Computed values

A Ga atom (bonded to 4 O; 2.84 Å from the defect) at an O vacancy holding two H (charge 0; as two H on metals; the missing O was bonded to 2 In and 1 Ga; nearest metals Ga at 1.8 Å, In at 2.3 Å, Zn at 2.8 Å, In at 2.9 Å and Zn at 3.5 Å) in non-crystalline InGaZnO4 formed by cooling at 270 kelvin per picosecond was studied in r²SCAN (remark: not checked against measurements; a learned potential made the glass; includes a lasting rearrangement of the glass; with the core hole its sign may differ), where its initial-state gallium 1s core-electron binding energy minus its mean value in the film without defects equals -0.04 eV and its ΔEB(Ga 1s, initial state) with respect to the same site in the defect-free cell equals 0.06 eV.